Computed values

hexagonal TmGaO3 (P6_3cm, hexagonal) by DFT (r2SCAN) => electronic permittivity by r2SCAN 3.87
A15 Nb3Al by DFT (r2SCAN) => density 7.29 g/cm³, energy above competing phases 37 meV/atom, cohesive energy 5.95 eV/atom, states at Fermi level 1.65 per eV per atom; vs experimental value: density 7.3 g/cm³ (A15)
orthorhombic Ag3AsS4 (Pmn2_1, orthorhombic) by DD-RSH-CAM with spin-orbit coupling => calculated band gap 2.0 eV
hexagonal Mg3ReH7 (P6_3/mmc, hexagonal) by DD-r2SCANH with spin-orbit coupling => calculated band gap 4.3 eV
orthorhombic ordered Zr0.5Ti0.5Si (Pmn2_1, orthorhombic) by DFT (r2SCAN) => phonon-limited resistivity at 300 K along the best direction 22.16 μΩ cm
orthorhombic Mg2ZnTe3 (Cmc2_1, orthorhombic) by DFT (r2SCAN) => net magnetic moment 0.0 μB/atom
α-MoGe2(1 0 1) by DFT (r2SCAN) => work function 4.5 eV
hexagonal Y2RuOs3 (P6_3/mmc, hexagonal) by DFT (r2SCAN) => density 13.18 g/cm³, energy above competing phases -9 meV/atom, cohesive energy 6.82 eV/atom, states at Fermi level 0.97 per eV per atom
tetragonal TiTaN (P4/nmm, tetragonal) by r2SCAN, from the optical spectrum => plasma energy of the free electrons 3.75 eV
monoclinic Mg2ZnS3 (Cc, monoclinic) by hybrid DFT (HSE06) => net magnetic moment 0.0 μB/atom
monoclinic SrCaYRuO6 (Pc, monoclinic) by DFT (r2SCAN) => shear modulus 73 GPa, Young's modulus 188 GPa
tetragonal Li2LaTa2O7(1 0 0) (I4/mmm, tetragonal) by DFT (r2SCAN) => work function 1.7 eV
tetragonal Cs2HgSe2 (I4/mmm, tetragonal) by Boltzmann equation in the hybrid HSE06 => share of the lattice thermal conductivity that is tunnelling between modes at 300 K by the Boltzmann equation in HSE06 9.63 %, ratio of the best direction's lattice thermal conductivity to the worst's at 300 K by the Boltzmann equation in HSE06 1.10, lattice thermal conductivity in its worst direction at 300 K by the Boltzmann equation in HSE06 0.61 W/(m K), mean width of the phonons, as a share of their frequency, at 300 K by the Boltzmann equation in HSE06 6.45 %, mean lattice thermal conductivity in HSE06 at 300 K 0.652 W/(m K)
MgNi4O8 (R-3m) by r2SCAN+U => density 4.76 g/cm³, energy above competing phases 55 meV/atom
cubic BeO (F-43m, cubic), temperature: 300, mass of: Be, mass: 24.3 by Boltzmann equation in the hybrid HSE06, with Be's mass set to 24.3 => share of the lattice thermal conductivity that is tunnelling between modes at 300 K by the Boltzmann equation in HSE06, with one element's mass changed 0.00 %, share of the heat-carrying phonons' scattering that is by four-phonon collisions at 300 K by the Boltzmann equation in HSE06, with one element's mass changed 3.0 %, free path beyond which half of the heat is carried at 300 K by the Boltzmann equation in HSE06, with one element's mass changed 54.4 nm, lattice thermal conductivity along a at 300 K by the Boltzmann equation in HSE06, with one element's mass changed 167.99 W/(m K), lattice thermal conductivity along b at 300 K by the Boltzmann equation in HSE06, with one element's mass changed 167.99 W/(m K), lattice thermal conductivity along c at 300 K by the Boltzmann equation in HSE06, with one element's mass changed 167.99 W/(m K)
monoclinic Ba2GeAs2 (P2_1/c, monoclinic) by hybrid DFT (HSE06) => calculated least direct gap 1.17 eV